Calculations on Pd₆TeSe₅ (R32, #155) with AM05 (remark: doubtful: it includes the strain energy of another functional's geometry) yield a mixing enthalpy with respect to P63/mmc PdSe and P63/mmc PdTe of 7.976 meV atom⁻¹. Calculations on Pd2TeSe (P-6m2) with PET-OMat-S (machine-learned potential) yield a mixing enthalpy with respect to P63/mmc PdSe and P63/mmc PdTe of 4.011 meV atom⁻¹. Calculations on Pd6Te5Se (R32) with r²SCAN (remark: doubtful: it includes the strain energy of another functional's geometry) yield a mixing enthalpy with respect to P63/mmc PdSe and P63/mmc PdTe of 6.746 meV atom⁻¹.